Calculated properties

According to r2SCAN meta-GGA, dicalcium manganate [Cmce] has an average volume per atom of 11 A^3/atom.